Calculated properties

Crystal; Symmetry; System; Method; Remark; Result
triclinic O22Te8Zr3; P-1; -; r2SCAN; -; calculated E_g 2.04 eV
tetragonal AgAl7BiCu15Ga8Te32(201); P-4; -; r2SCAN; -; surface energy γ 0.39 J/m2
orthorhombic BiS3Sc; Fddd; neutral vacant Bi site, Bi-rich; r2SCAN+rVV10; -; E_f 3.30 eV
NH4SmI4; P2/c; -; HSE06; 4f levels left out; calculated E_g 4.04 eV
monoclinic Ga2N4SnZn(010); Pc; -; r2SCAN; -; ionisation energy 5.72 eV
monoclinic BaI2OSr; C2/m; -; HSE06; -; calculated direct band gap 4.55 eV
tetragonal CuPtZn2(101); I4/mmm; -; r2SCAN+rVV10; -; work function φ 4.45 eV
tetragonal As5Gd5O2Sr2(001); I4/mmm; -; r2SCAN; -; work function φ 2.02 eV
Cs11TlBi4O12; R3; (01-12) surface; r2SCAN; -; surface energy γ 0.23 J/m2
ZrOSe; P4/nmm; -; r2SCAN+rVV10; -; "shear modulus 46 GPa; elastic modulus (E) 111 GPa"
tetragonal Ni3P2; I4/mmm; -; r2SCAN; -; E_form -0.48 eV atom⁻¹
Tl3Nd3WO12; R3; -; HSE06; 4f levels left out; calculated direct band gap 3.46 eV
trigonal As2O6Sr; P-31m; -; SCAN; -; E_form -1.95 eV atom⁻¹
NbAl; Cmmm; (111) surface; r2SCAN; -; surface energy γ 1.94 J/m2
orthorhombic AgAlSTe; I212121; -; r2SCAN+rVV10; -; "crystallographic density D_x 4.85 g cm⁻³; signed distance to the hull of all other phases (positive above) 66 meV/atom; energy of cohesion 3.74 eV atom⁻¹"
rhombohedral CNZr2; R-3m; -; r2SCAN; -; "shear modulus 180 GPa; elastic modulus (E) 436 GPa"
CsGe8Nb32Te32; P4/m; -; r2SCAN+rVV10; -; incompressibility 25 GPa
rhombohedral Li5N3Zn2; R3m; -; r2SCAN; -; magnetic moment per atom 0.00 μ_B/atom
TlV8Se14S2; Pm; -; r2SCAN; the magnetic order is undecided; magnetic moment per atom 0.39 μ_B/atom
monoclinic AuO13P5; P21; -; r2SCAN+rVV10; -; incompressibility 47 GPa
triclinic Ca8CoNbO39RbSbTa9Tl3; P1; -; r2SCAN; -; E_form -2.88 eV atom⁻¹
pyrite-type RuS2; Pa-3; -; rev-vdW-DF2; -; magnetic moment per atom 0.00 μ_B/atom
hexagonal CoFeP(21-31); P-62m; -; r2SCAN; -; surface energy γ 1.85 J/m2
rhombohedral Al3Au2Tl(0001); R-3m; -; r2SCAN; -; surface energy γ 0.26 J/m2